formula, space group, functional, minimum aluminum–tin bond distance d_min [Å], minimum calcium–aluminum bond distance d_min [Å]
SnAlCa2, P2_1/m, r2SCAN, 2.76, 3.28